First-principles data

With r2SCAN with HSE06 band edges, we obtain for a vanadium-for-indium substitution in rhombohedral ZnInGaO₄ (R3m) (best-case growth conditions for incorporation, μ_V = -3.46 eV and μ_In = -1.26 eV with the elemental standard states as zero) (remark: not checked against measurements) a formation energy with Fermi level at valence band top (charge +2) of -3.02 eV, a formation energy with Fermi level at valence band top (charge +1) of -1.62 eV, a formation energy with Fermi level at valence band top (charge 0) of 0.65 eV and a formation energy with Fermi level in mid gap of -0.11 eV. With r2SCAN, we obtain for hydrogen trapped by the silicon vacancy in hexagonal Pd₂Si (P6̄2m) (minimum-energy V_Si site, H neighbors: 3 Pd) (remark: rough, from a coarse k-mesh) a relaxation volume of -0.9 Å³. With optB88-vdW//rev-vdW-DF2, we obtain for the reaction 2 CoCp(CO)2(g) + 1/2 Si2Cl6(g) + 5/2 H2(g) → Co2Si(s) + 2 CpH(g) + 4 CO(g) + 3 HCl(g) (remark: this method missed its lab check, putting depositions too far uphill) an electronic reaction energy of 4.50 eV, a reaction free energy with each gas at 1 bar (200 °C) of 1.48 eV, a reaction free energy with each gas at 1 bar (300 °C) of 0.88 eV and a reaction free energy with each gas at 1 bar (400 °C) of 0.29 eV. With PBE0-D3(BJ)/SMD//B3LYP-D4, we obtain for the aqueous cleavage of the Hf-O bond of Hf(OH)3-OAl(OH)2(H2O) (a cluster model of doped or mixed HfO2) by water (hydrolytic cleavage in neat water with 3 additional explicit waters) (remark: this method missed its lab check; the metal has fewer neighbors than in many solids, so may react far more easily than its film; the metal may hold too few waters; ωB97M-V's barriers on metals are below measured ones; forms with a further bridge, which can be much lower, were left out) a Gibbs energy barrier at 25 °C (largest rise from the reactants or any minimum reached first) of 54.3 kJ/mol and a log10 of the Eyring rate per bond in s⁻¹ (25 °C, in pure water) of 3.3. Calculations on thermal ALD of Rh on Rh(111) using Rh(acac)(cod) and SiH₄ (doses: 10 Pa for 2 s then 100 Pa for 10 s, with 5 s purges, acac: acetylacetonate, cod: 1,5-cyclooctadiene) with a mean-field microkinetic model on RPBE//rev-vdW-DF2 (worse than guessing on published processes) (remark: this model missed its lab check; the model has no sink for the precursor's carbon, so any that stays limits growth; no growth of Rh, with solid Rh3Si4 favoured; that may be false, as this functional puts deposition too far uphill) yield a net Rh growth per cycle (100 °C) of 0.00 atoms/nm². With r2SCAN, we obtain for interstitial Mo in wurtzite GaN (P63mc) (in its lowest form at each charge) (remark: not checked against measurements) a lowest principal value of the elastic dipole (positive if it expands the crystal) (charge +2, Fermi level at the valence band top) of 16.8 eV, a middle principal value of the elastic dipole (positive if it expands the crystal) (charge +2, Fermi level at the valence band top) of 23.6 eV and a highest principal value of the elastic dipole (positive if it expands the crystal) (charge +2, Fermi level at the valence band top) of 29.3 eV. Calculations on cubic Y₃Ni₆Al₂ (Im3̄m) (r2SCAN-relaxed structure) with HSE06 + Boltzmann transport with a constant mean free path (remark: not checked against measurements) yield a transverse orbital magnetoresistance Δρ/ρ (averaged over three axes, with field times mean free path at 100 T nm) of 4.4 %, a transverse orbital magnetoresistance Δρ/ρ (averaged over three axes, with field times mean free path at 1000 T nm) of 74 %, a longitudinal orbital magnetoresistance Δρ/ρ (averaged over three axes, with field times mean free path at 100 T nm) of 2.7 % and a longitudinal orbital magnetoresistance Δρ/ρ (averaged over three axes, with field times mean free path at 1000 T nm) of 36 %. With HSE06-D3(BJ)//r2SCAN+rVV10, we obtain for the etch step (*Ge)3GeH + HF(g) → (*Ge)3GeF + H2(g) (HF replacing H) on Ge(111), with one H on each top Ge atom (1.25 nm² cell) (remark: its k-points omit Γ, so the gap may be too wide) a computed gap of the thin slab with its surface states (before the step) of 1.82 eV, a highest occupied level of the slab (before the step, relative to vacuum) of -4.88 eV, a lowest unoccupied level of the slab (before the step, relative to vacuum) of -3.06 eV, a computed gap of the thin slab with its surface states (at the transition state) of 1.81 eV, a computed gap of the thin slab with its surface states (after the step, with any gaseous product gone) of 1.81 eV and a highest occupied level of the slab (after the step, with any gaseous product gone, relative to vacuum) of -5.17 eV. Calculations on an interstitial tungsten atom in monoclinic ordered In₀.₁₂₅Al₀.₈₇₅N (Cm) (ordered compound, μi set to the pure elements) with HSE06 (remark: a lower state may be missing; an unsure finite-size correction; a hybrid suits this metal reservoir poorly; not checked against measurements) yield a formation energy with Fermi level at valence band top (charge +6) of 0.30 eV. With r2SCAN, we obtain for an O atom (bonded to 2 Ga and 1 Zn; 2.88 Å from the defect) at interstitial H (charge +1; as a hydroxyl; nearest metals Zn at 2.4 Å, Zn at 2.5 Å, Zn at 2.5 Å, Zn at 2.6 Å and Zn at 2.6 Å) in amorphous Ga-Zn-O with Ga:Zn = 1:5 (remark: such values missed their lab check; a learned potential made the glass) a quadrupole coupling C_Q of ¹⁷O of 5.84 MHz and a field-gradient asymmetry η of 0.10. Calculations on Si-C cleavage by HF(aq) in Si(CH₂SiH₃)(OH)₂-CH₂SiH₃ (cluster model for SiC or SiCO) (3 extra explicit H2O, [etchant] = 1 M, dissociative mechanism) with LC-ωPBE-D3(BJ)/SMD//B3LYP-D4 (remark: this method missed its lab check) yield a Gibbs energy barrier at 25 °C (largest rise from the reactants or any minimum reached first) of 147.6 kJ/mol and a log10 of the Eyring rate per bond in s⁻¹ (25 °C, 1 mol/L of etchant) of -13.1. With r2SCAN+rVV10, we obtain for a free-standing (001) slab of tetragonal (P42/nmc) ZrO₂ with 4 cation layers (orientation given in the axes of a 3.6 × 3.6 × 5.2 Å cell, both faces clean) (remark: not checked against measurements) an effective coordination number in cation layer 1 (counted from the surface, mean of both faces) of 4.6 and an effective coordination number in cation layer 2 (counted from the surface, mean of both faces) of 5.5. Calculations on In on Si's site next to interstitial C in diamond cubic Si (Fd-3m) (charge -1, atom: Si with 1 C at 1.78 Å, 3 Si at 2.32 to 2.46 Å and 1 In at 2.71 Å, 1.8 Å from the defect) with PBEsol ΔSCF on r2SCAN geometries (remark: such values missed their lab check; one k-point can split like atoms by about 0.3 eV; the frozen core may make Si's shifts 10 to 20% too large) yield a core-level Si 2p binding-energy shift (relative to the perfect crystal) of -0.23 eV. Calculations on zb-AlN:Sc with Sc on 58.3% of cation sites (unstressed, disorder represented by a single Sc₂₈Al₂₀N₄₈ quasirandom cell) with LDA yield a lattice constant a of 4.610 Å. With r2SCAN+rVV10, we obtain for a parallel-plate capacitor of wurtzite-type Al₀.₆₇Sc₀.₃₃N(0001) with both Pt(111) plates grounded (8 cation planes thick, ordered alloy with zigzag chains of the rarer cation, fcc Pt strained to fit the film, abrupt single-domain model, at the interface that the polarization points away from) (remark: not checked against measurements) an areal density of contacts from the film's Al to the electrode's Pt of 21.7 per nm², a shortest length of contacts from the film's Al to the electrode's Pt of 3.01 Å and a mean length of contacts from the film's Al to the electrode's Pt of 3.05 Å. Calculations on MoOCl₄ on Mo(110) with 5.3 preadsorbed H atoms per nm² (slab area 1.12 × 10⁻¹⁴ cm² per cell) with RPBE//rev-vdW-DF2 (remark: the same calculation in rev-vdW-DF2 missed its lab check on clean surfaces; an adsorbed state may be short-lived; it may split as it lands) yield an adsorption energy (negative if bound) of -3.60 eV and a change in adsorption energy from the clean surface (positive if weaker) of 0.28 eV. Calculations on a Zn atom (bonded to 4 O; 3.49 Å from the defect) at interstitial H (charge +1; as a hydroxyl; nearest metals Zn at 2.5 Å, Zn at 2.5 Å, Zn at 2.5 Å, Zn at 2.6 Å and Zn at 2.7 Å) in amorphous In-Zn oxide (In:Zn = 1:5) with r2SCAN (remark: not checked against measurements; a learned potential made the glass; without the cell's charged background, about 0.2 eV higher per unit of positive charge; with the core hole its sign may differ) yield an initial-state Zn 1s binding-energy shift (relative to its element's mean in the defect-free film) of 0.24 eV and an initial-state Zn 1s binding-energy shift (relative to the same atom without the defect) of 0.03 eV. With PBEsol ΔSCF on r2SCAN+rVV10 geometries, we obtain for a surface O atom (bonded to H and Si, and to Hf of the adsorbate; level with the adsorbate-free surface's top heavy atom) beside the adsorbed product of the step O-Hf(NEtMe)3* + MeNH2 → O-Hf(NHMe)(NEtMe)2* + HNEtMe (earlier: Hf(NEtMe)4 binds at O-H and loses NEtMe as HNEtMe) on SiO₂(101) (α-cristobalite, single SiOH: 4.9 nm⁻²) (0.61 nm⁻² coverage) (remark: its lab check passed, but had no case like this; the product may have lower forms) a core-level O 1s binding energy (from the vacuum level of the adsorbate-free surface, calibrated to one measured line) of 538.85 eV and a core-level O 1s binding-energy shift (relative to the substrate's own line) of 0.91 eV. Calculations on CH₂CC on the (211) surface of iridium with rev-vdW-DF2 (remark: this method missed its lab check) yield a formation energy (against CH4(g) and H2(g)) of 2.34 eV. With scalar-relativistic Hartree-Fock, we obtain for the Ar–Os pair (neutral atoms, isolated) (lowest-lying state found, measured from the free-atom dissociation limit) (remark: not checked against measurements; lacks spin-orbit coupling, which matters here) an interaction energy (1.6 Å apart) of 14.48 eV, an interaction energy (1.8 Å apart) of 7.181 eV, an interaction energy (2 Å apart) of 3.789 eV, an interaction energy (2.2 Å apart) of 2.183 eV, an interaction energy (2.4 Å apart) of 1.370 eV and an interaction energy (2.6 Å apart) of 0.902 eV. With r2SCAN+rVV10, we obtain for a Cl atom (in Cl3Mo; bonded to Mo) of the adsorbed product of the step MoCl4* → MoCl3* + Cl* (earlier: MoCl5 dissociates at its bond to Cl) on uncovered (0001) face of cobalt (1.19 nm⁻² coverage) (remark: the product may have lower forms) a bond length Cl-Mo of 2.29 Å and a height above the adsorbate-free surface's top heavy atom of 2.9 Å. With RPBE//rev-vdW-DF2, we obtain for Ru(CH₂CHCH₂)(ads) → Ru(CH₂CCH₂)(ads) + H(ads) on the Ru(0001) surface an activation barrier from the adsorbed reactant of 1.20 eV. With r2SCAN-D4//ωB97X-D3(BJ), we obtain for the gas-phase dissociative ionization e⁻ + BrCN → CN⁺ + Br + 2 e⁻ (parent molecule: cyanogen bromide) a thermochemical threshold energy at 0 K of 17.74 eV. Calculations on ZrCl₄(ads) on surface-fluorinated wurtzite-structure ZnO(101̄0) with 11.9 F per 100 Å² (coverage 0.75 per nm², reacted: split into ZrF2Cl3 (with F2 from the surface, on O and Zn) and Cl (on Zn), 1 Zr-Cl bond opened) with HSE06-D3//r2SCAN+rVV10 (remark: not checked against measurements; the surface is metastable, as it has a lower form; other products may be lower) yield a reactive adsorption energy from the gas (negative if exothermic) of -2.56 eV.